Simulation summary

Compound, Space group, Case, Functional, Remark, Result
trigonal C₃CrSiTa, No. 156, on the lattice of TaMoSiC3, PET-OMat-S (machine-learned potential), -, lowest zone-center optical phonon frequency (negative if imaginary) 82.30 cm⁻¹
orthorhombic Br₂ClFrMn, No. 63, -, HSE06, not the ground state, mass density 4.590 g/cm³; average nearest-neighbor distance 2.867 angstrom; lattice constant a 7.801 angstrom; length of lattice vector b 13.45 angstrom; lattice constant c 6.527 angstrom; mean separation ⟨d⟩ between chlorine and its 2 closest neighbors 2.521 angstrom